Within r²SCAN+SOC, La₂CaSbN (P4/mmm, no. 123) is found to have a cell volume per atom of 25.2 A^3/atom.
BaAg2Si2 (I4/mmm) was studied in DFT (PBEsol), where its formation energy equals -0.32 eV per atom.
Within DFT (PBEsol), the Lu-Sc-Zn-In compound Lu₃ScZn₂In₂ (I4mm, no. 107) is found to have an electronic DOS in a window of about ±0.4 eV centered on the Fermi energy of 0.635 states/eV per atom, an isotropic shear modulus μ (Hill approximation) of 38.26 GPa, a modulus of elasticity (Hill average) of 97.79 GPa, a highest Γ-point phonon frequency of the simulation cell of 203.7 cm-1, a ΔE_mix vs. P4/mmm Sc₂ZnIn and P4/mmm Lu₂ZnIn of 3.789 meV atom⁻¹ and a Poisson's ratio νH in the Hill approximation of 0.278.
Within DFT (r2SCAN), In6WO12 (R-3) is found to have a calculated band gap of 2.71 eV.